With LAK on r2SCAN geometries, we obtain for a Ga atom (neighbours O at 1.88, 1.92, 2.00 and 2.14 Å; H at 1.60 Å; nearest metal Ga at 3.06 Å; 1.6 Å from the defect) at interstitial H (charge -1; as H on metal; nearest metals Ga at 1.6 Å, Ga at 2.6 Å, In at 2.7 Å, Zn at 2.9 Å and Ga at 3.0 Å) in amorphous-phase InGaZnO₄ (remark: such values missed their lab check; a learned potential made the glass; usually not the lowest form at this charge) a ⁷¹Ga quadrupole coupling constant (C_Q) of -28.5 MHz and an EFG tensor asymmetry of 0.22.